Formula; Functional; Interface energy [J/m²]
interface between Co and ZnO(000-1); r2SCAN; 1.90
interface between TiFe2 and Ge(100); r2SCAN; 0.61
CuTe on GaN(0001); r2SCAN; 1.22
interface between LuSi and GaN(000-1); r2SCAN; 0.37
interface between Tl and InAlAs2(001); r2SCAN; 0.67
interface between LaGe and InGaP2(001); r2SCAN; -0.64
interface between Ti2AlN and AlGaN2(0001); r2SCAN; -1.62
interface between YIn and F-terminated diamond(110); r2SCAN; -7.63